First-principles data

Q: What does r²SCAN+U+rVV10 give for CrH2P3O10·2H2O (P2/c, #13) (remark: without LO-TO splitting)?
A: The highest optical phonon frequency at Γ is 3735 cm-1.

Task: estimate the HSE06+SOC result for Sc2Te3 (Fddd).
Answer: S_undoped(300 K) 47 uV/K, S_undoped(600 K) 12 uV/K and S_undoped(900 K) 2 uV/K